Compound, Symmetry, Method, Remark, Result
ZnHfN2, P3m1, r2SCAN meta-GGA, signs depend on the cell's orientation, electro-optical coefficient r22 2.23 pm/V; electro-optical coefficient r51 1.76 pm/V; electro-optical coefficient r33 0.84 pm/V; electro-optical coefficient r13 -0.40 pm/V
CaCl2·6H2O, P321, r2SCAN and r2SCAN+rVV10, signs depend on the cell's orientation, electro-optical coefficient r41 -0.85 pm/V; electro-optical coefficient r11 -0.66 pm/V